When Ge_Si near the SiO2/Si3N4 interface (0.9 Å from interface 2 in a-SiO2, coordinated by 1 N and 3 O) is calculated with TASK (remark: one site in one model; shallow levels aren't counted), the preferred charge state for a Fermi level at the valence band top of amorphous Si3N4 is 0.00 e and the stable charge state at the CBM of amorphous Si3N4 is -2 e.
We ran hybrid DFT (HSE06) on N vacancy near the amorphous Al2O3/amorphous Si3N4 interface (d = 1.8 Å from interface 2 into a-Si3N4, local coordination 3 × Si) (remark: one site in one model; shallow levels aren't counted) and found that its preferred charge state for a Fermi level at the valence band top of amorphous Si3N4 is 3 e and its stable charge state at the CBM of amorphous Si3N4 is -1 e.